RaTe3 [No. 113] was studied in PBEsol, where its Hill shear modulus equals 20.77 GPa, its VRH-averaged elastic modulus E equals 51.27 GPa, its elastic stiffness constant C11 equals 45.78 GPa, its elastic stiffness constant C12 equals 26.52 GPa, its elastic stiffness constant C13 equals 22.59 GPa and its elastic stiffness constant C33 equals 54.82 GPa.
Within r2SCAN, In3Au6Bi2Sb [P1] is found to have a mean separation ⟨d⟩ between bismuth and its 6 closest neighbors of 2.956 Å.
Nb2In [No. 139] was studied in PBEsol, where its volume equals 19 Å3/atom.
Within PBEsol, ZrTiZn [No. 129] is found to have a product of resistivity and electron mean free path in the ab plane of 8.604 10⁻¹⁶ Ω m², a (ρλ)_c of 21.79 10⁻¹⁶ Ω m², a ν_H of 0.342, a polycrystalline longitudinal elastic wave velocity v_l of 5.059 km s⁻¹, an aggregate shear-wave velocity V_S of 2.479 km s⁻¹ and a Θ_D (elastic) of 318.9 K.